At the DFT (PBEsol) level, tetragonal P42/nmc HfO2 with Al substituting 12.5% of the cation sites and charge-compensating vacancies on 3.12% of the O sites (coherent with the (001) plane of the polar phase at 0% biaxial strain, in its own most stable orientation, one SQS supercell (Hf28Al4O62)) (remark: not checked against measurements; the tetragonal cell is distorted, and is tetragonal only on average) shows a smallest pseudocubic lattice constant of 4.976 Å, an intermediate pseudocubic lattice constant of 5.022 Å and a long-axis lattice parameter of the pseudocubic cell of 5.243 Å.
According to r2SCAN+rVV10, Ga-doped monoclinic Hf0.5Zr0.5O2 (P21/c) with Ga on 6.25% of cation sites and charge-compensating vacancies on 1.56% of O sites (coherent with the (001) plane of the polar phase at +1% biaxial strain, in its own most stable orientation, one SQS supercell (Hf15Zr15Ga2O63)) (remark: not checked against measurements) has a smallest pseudocubic lattice constant of 5.077 Å, an intermediate pseudocubic lattice constant of 5.162 Å and a long-axis lattice parameter of the pseudocubic cell of 5.296 Å.
At the DFT-LDA level, the P21/c phase of HfO2 (epitaxially strained to the (001) plane of the polar phase at -3% biaxial strain, in its own lowest-energy orientation) (remark: not checked against measurements) shows a smallest pseudocubic lattice constant of 4.828 Å, an intermediate pseudocubic lattice constant of 5.027 Å and a long-axis lattice parameter of the pseudocubic cell of 5.337 Å.
At the r2SCAN+rVV10 level, the tetragonal (P42/nmc) phase of Hf0.5Zr0.5O2 with cation-site V on 12.5% of cation sites and anion-site N on 6.25% of anion sites (zero external stress, random alloy modelled by one Hf14Zr14V4O60N4 SQS) (remark: not checked against measurements; the tetragonal cell is distorted, and is tetragonal only on average) shows a smallest pseudocubic lattice constant of 5.044 Å, an intermediate pseudocubic lattice constant of 5.046 Å and a long-axis lattice parameter of the pseudocubic cell of 5.231 Å.
At the r2SCAN+rVV10 level, non-polar orthorhombic (Pbcn) HfO2 with Zr on 75% of the cation sites, with the dopants filling adjacent cation planes in turn, normal to the polar phase's a axis (unstrained Zr24Hf8O64 supercell) shows a smallest pseudocubic lattice constant of 4.979 Å, an intermediate pseudocubic lattice constant of 5.202 Å and a long-axis lattice parameter of the pseudocubic cell of 5.678 Å.
According to r2SCAN meta-GGA, aluminum-doped HfO2 in the polar Pca2_1 phase, Al on 6.25% of cation sites with compensating V_O on 1.56% of O sites (coherent with the (111) plane of the polar phase at 0% biaxial strain, in its own most stable orientation, one SQS supercell (Hf30Al2O63)) (remark: not checked against measurements) has a smallest pseudocubic lattice constant of 5.009 Å, an intermediate pseudocubic lattice constant of 5.038 Å and a long-axis lattice parameter of the pseudocubic cell of 5.250 Å.
According to DFT (PBEsol), Ce-substituted Pca2₁ ZrO2, 6.25% of cation sites (coherent with the (111) plane of the polar phase at +2% biaxial strain, in its own most stable orientation, one SQS supercell (Zr30Ce2O64)) (remark: not checked against measurements) has a smallest pseudocubic lattice constant of 5.121 Å, an intermediate pseudocubic lattice constant of 5.131 Å and a long-axis lattice parameter of the pseudocubic cell of 5.318 Å.
At the DFT-LDA level, HfO2 + 3.12 at.% Ba (cation basis), orthorhombic Pbca, antipolar, with 1.56% of O sites empty to balance the dopant charge (zero external stress, random alloy modelled by one Hf31BaO63 SQS) (remark: not checked against measurements) shows a smallest pseudocubic lattice constant of 4.951 Å, an intermediate pseudocubic lattice constant of 5.032 Å and a long-axis lattice parameter of the pseudocubic cell of 5.198 Å.
According to DFT (PBEsol), Ti-doped tetragonal Hf0.5Zr0.5O2 (P42/nmc) with 12.5% of the cation sites substituted (coherent with the (001) plane of the polar phase at +2% biaxial strain, in its own most stable orientation, one SQS supercell (Hf14Zr14Ti4O64)) (remark: not checked against measurements; the tetragonal cell is distorted, and is tetragonal only on average) has a smallest pseudocubic lattice constant of 5.009 Å, an intermediate pseudocubic lattice constant of 5.092 Å and a long-axis lattice parameter of the pseudocubic cell of 5.330 Å.
According to r2SCAN+rVV10, antipolar orthorhombic (Pbca) HfO2 with Ni on 6.25% of the cation sites and compensating vacancies on 3.12% of the O sites (stress-free, one quasi-random Hf30Ni2O62 cell) (remark: not checked against measurements) has a smallest pseudocubic lattice constant of 4.982 Å, an intermediate pseudocubic lattice constant of 5.064 Å and a long-axis lattice parameter of the pseudocubic cell of 5.200 Å.
According to r2SCAN+rVV10, Pbcn Hf0.5Zr0.5O2 with Sn on 6.25% of cation sites and uncompensated O vacancies on 1.56% of O sites (zero external stress, random alloy modelled by one Hf15Zr15Sn2O63 SQS) (remark: not checked against measurements) has a smallest pseudocubic lattice constant of 4.957 Å, an intermediate pseudocubic lattice constant of 5.191 Å and a long-axis lattice parameter of the pseudocubic cell of 5.662 Å.
According to DFT-LDA, Ti-doped monoclinic HfO2 (P21/c) with 12.5% of cation sites substituted (coherent with the (001) plane of the polar phase at +2% biaxial strain, in its own most stable orientation, one SQS supercell (Hf28Ti4O64)) (remark: not checked against measurements) has a smallest pseudocubic lattice constant of 5.036 Å, an intermediate pseudocubic lattice constant of 5.036 Å and a long-axis lattice parameter of the pseudocubic cell of 5.259 Å.
At the DFT-LDA level, monoclinic (P21/c) HfO2 with Mg on 6.25% of the cation sites and compensating vacancies on 3.12% of the O sites (clamped to the polar phase's (001) plane at 0% biaxial strain, in its own lowest orientation, one quasi-random Hf30Mg2O62 cell) (remark: not checked against measurements) shows a smallest pseudocubic lattice constant of 4.982 Å, an intermediate pseudocubic lattice constant of 5.156 Å and a long-axis lattice parameter of the pseudocubic cell of 5.218 Å.
At the DFT-LDA level, La-doped monoclinic HfO2 (P21/c) with La on 12.5% of cation sites and charge-compensating vacancies on 3.12% of O sites (coherent with the (001) plane of the polar phase at -2% biaxial strain, in its own most stable orientation, one SQS supercell (Hf28La4O62)) (remark: not checked against measurements) shows a smallest pseudocubic lattice constant of 4.948 Å, an intermediate pseudocubic lattice constant of 5.107 Å and a long-axis lattice parameter of the pseudocubic cell of 5.379 Å.
At the r2SCAN meta-GGA level, non-polar orthorhombic (Pbcn) HfO2 with Sr on 3.12% of the cation sites and compensating vacancies on 1.56% of the O sites (clamped to the polar phase's (001) plane at -3% biaxial strain, in its own lowest orientation, one quasi-random Hf31SrO63 cell) (remark: not checked against measurements) shows a smallest pseudocubic lattice constant of 4.884 Å, an intermediate pseudocubic lattice constant of 5.101 Å and a long-axis lattice parameter of the pseudocubic cell of 5.809 Å.
At the DFT-LDA level, tetragonal (P42/nmc) Hf0.25Zr0.75O2 with uncompensated vacancies on 4.69% of the O sites (stress-free, one quasi-random Zr24Hf8O61 cell) (remark: not checked against measurements) shows a smallest pseudocubic lattice constant of 5.014 Å, an intermediate pseudocubic lattice constant of 5.022 Å and a long-axis lattice parameter of the pseudocubic cell of 5.095 Å.
According to HSE06 hybrid DFT, (La, Ta) co-doped monoclinic ZrO2 (P21/c) with 12.5% La and 12.5% Ta on the cation sites (zero external stress, random alloy modelled by one Zr24La4Ta4O64 SQS) (remark: not checked against measurements) has a smallest pseudocubic lattice constant of 5.206 Å, an intermediate pseudocubic lattice constant of 5.236 Å and a long-axis lattice parameter of the pseudocubic cell of 5.408 Å.
At the r2SCAN meta-GGA level, antipolar ZrO2, orthorhombic, SG 61 (Pbca) (epitaxially strained to the (111) plane of the polar phase at +2% biaxial strain, in its own lowest-energy orientation) (remark: not checked against measurements) shows a smallest pseudocubic lattice constant of 5.098 Å, an intermediate pseudocubic lattice constant of 5.135 Å and a long-axis lattice parameter of the pseudocubic cell of 5.318 Å.
At the DFT (PBEsol) level, antipolar orthorhombic (Pbca) ZrO2 doped with 3.12 cat.% Ce (zero external stress, random alloy modelled by one Zr31CeO64 SQS) shows a smallest pseudocubic lattice constant of 5.037 Å, an intermediate pseudocubic lattice constant of 5.084 Å and a long-axis lattice parameter of the pseudocubic cell of 5.256 Å.
According to DFT (PBEsol), tetragonal P42/nmc HfO2 with Er substituting 6.25% of the cation sites and charge-compensating vacancies on 1.56% of the O sites (zero external stress, random alloy modelled by one Hf30Er2O63 SQS) (remark: not checked against measurements) has a smallest pseudocubic lattice constant of 5.061 Å, an intermediate pseudocubic lattice constant of 5.068 Å and a long-axis lattice parameter of the pseudocubic cell of 5.145 Å.
According to DFT-LDA, tetragonal (P42/nmc) HfO2 with La on 12.5% of the cation sites, Ti on 6.25% of the cation sites and compensating vacancies on 3.12% of the O sites (stress-free, one quasi-random Hf26La4Ti2O62 cell) (remark: not checked against measurements; the tetragonal cell is distorted, and is tetragonal only on average) has a smallest pseudocubic lattice constant of 5.072 Å, an intermediate pseudocubic lattice constant of 5.095 Å and a long-axis lattice parameter of the pseudocubic cell of 5.121 Å.
At the DFT-LDA level, tetragonal (P42/nmc) Hf0.75Zr0.25O2 with uncompensated O vacancies on 1.56% of the O sites (zero external stress, random alloy modelled by one Hf24Zr8O63 SQS) (remark: not checked against measurements) shows a smallest pseudocubic lattice constant of 5.008 Å, an intermediate pseudocubic lattice constant of 5.008 Å and a long-axis lattice parameter of the pseudocubic cell of 5.101 Å.
At the HSE06 hybrid DFT level, Lu-doped monoclinic HfO2 (P21/c) with Lu on 18.8% of cation sites and charge-compensating vacancies on 4.69% of O sites (zero external stress, random alloy modelled by one Hf26Lu6O61 SQS) (remark: not checked against measurements) shows a smallest pseudocubic lattice constant of 5.186 Å, an intermediate pseudocubic lattice constant of 5.192 Å and a long-axis lattice parameter of the pseudocubic cell of 5.330 Å.
At the r2SCAN meta-GGA level, Sc+Ta co-substituted Hf0.5Zr0.5O2 with the tetragonal P42/nmc structure (cation-site fractions: 3.12% Sc, 3.12% Ta) (zero external stress, random alloy modelled by one Hf15Zr15ScTaO64 SQS) (remark: not checked against measurements) shows a smallest pseudocubic lattice constant of 5.070 Å, an intermediate pseudocubic lattice constant of 5.071 Å and a long-axis lattice parameter of the pseudocubic cell of 5.214 Å.
According to HSE06 hybrid DFT, tetragonal Hf0.5Zr0.5O2 (P42/nmc) with cation sites 6.25% occupied by Si and O sites 1.56% vacant, uncompensated (zero external stress, random alloy modelled by one Hf15Zr15Si2O63 SQS) (remark: not checked against measurements; the tetragonal cell is distorted, and is tetragonal only on average) has a smallest pseudocubic lattice constant of 5.037 Å, an intermediate pseudocubic lattice constant of 5.062 Å and a long-axis lattice parameter of the pseudocubic cell of 5.199 Å.
According to DFT (PBEsol), Dy-doped monoclinic ZrO2 (P21/c) with Dy on 12.5% of cation sites and charge-compensating vacancies on 3.12% of O sites (zero external stress, random alloy modelled by one Zr28Dy4O62 SQS) (remark: not checked against measurements) has a smallest pseudocubic lattice constant of 5.176 Å, an intermediate pseudocubic lattice constant of 5.227 Å and a long-axis lattice parameter of the pseudocubic cell of 5.326 Å.
At the DFT (PBEsol) level, Ti-substituted Pca2₁ Hf0.5Zr0.5O2, 6.25% of cation sites (coherent with the (001) plane of the polar phase at +2% biaxial strain, in its own most stable orientation, one SQS supercell (Hf15Zr15Ti2O64)) (remark: not checked against measurements) shows a smallest pseudocubic lattice constant of 4.963 Å, an intermediate pseudocubic lattice constant of 5.114 Å and a long-axis lattice parameter of the pseudocubic cell of 5.338 Å.
According to DFT (PBEsol), antipolar orthorhombic (Pbca) HfO2 with Ca on 3.12% of the cation sites and compensating vacancies on 1.56% of the O sites (clamped to the polar phase's (111) plane at +2% biaxial strain, in its own lowest orientation, one quasi-random Hf31CaO63 cell) (remark: not checked against measurements) has a smallest pseudocubic lattice constant of 5.055 Å, an intermediate pseudocubic lattice constant of 5.099 Å and a long-axis lattice parameter of the pseudocubic cell of 5.274 Å.
At the DFT (PBEsol) level, Ge-substituted Pca2₁ ZrO2, 6.25% of cation sites (coherent with the (111) plane of the polar phase at +2% biaxial strain, in its own most stable orientation, one SQS supercell (Zr30Ge2O64)) (remark: not checked against measurements; the best-oriented polar phase is strongly distorted) shows a smallest pseudocubic lattice constant of 5.064 Å, an intermediate pseudocubic lattice constant of 5.076 Å and a long-axis lattice parameter of the pseudocubic cell of 5.329 Å.
At the r2SCAN+rVV10 level, Sr-doped monoclinic ZrO2 (P21/c) with Sr on 6.25% of cation sites and charge-compensating vacancies on 3.12% of O sites (coherent with the (001) plane of the polar phase at -2% biaxial strain, in its own most stable orientation, one SQS supercell (Zr30Sr2O62)) (remark: not checked against measurements) shows a smallest pseudocubic lattice constant of 4.965 Å, an intermediate pseudocubic lattice constant of 5.188 Å and a long-axis lattice parameter of the pseudocubic cell of 5.412 Å.
At the r2SCAN+rVV10 level, antipolar orthorhombic (Pbca) Hf0.5Zr0.5O2 with Ge on 6.25% of the cation sites (clamped to the polar phase's (111) plane at +2% biaxial strain, in its own lowest orientation, one quasi-random Hf15Zr15Ge2O64 cell) (remark: not checked against measurements) shows a smallest pseudocubic lattice constant of 5.058 Å, an intermediate pseudocubic lattice constant of 5.079 Å and a long-axis lattice parameter of the pseudocubic cell of 5.273 Å.
According to r2SCAN+rVV10, tetragonal (P42/nmc) ZrO2 with Y on 18.8% of the cation sites and compensating vacancies on 4.69% of the O sites (stress-free, one quasi-random Zr26Y6O61 cell) (remark: nearer to cubic than to tetragonal) has a smallest pseudocubic lattice constant of 5.139 Å, an intermediate pseudocubic lattice constant of 5.142 Å and a long-axis lattice parameter of the pseudocubic cell of 5.146 Å.